DFT results

With PBEsol, we obtain for a C-on-N substitution (site 1 of 3) in rhombohedral YAl4N5 in R-3m, No. 166 (dopant: C, 20%) (remark: doubtful) a total magnetization of the cell of 0.209 Bohr magnetons and a largest atomic spin magnetic moment of 0.097 Bohr magnetons.
Calculations on the (110) surface of B3 titanium carbide (thickness t = 6.7 Å) with PBE yield an electron affinity of 3.40 eV.